DFT results

[GGA-PBE] LiCoF₄ [P2₁/c, #14]: d_min(F–first shell) = 1.839 Å, first-shell F bond distance (max.) = 2.038 Å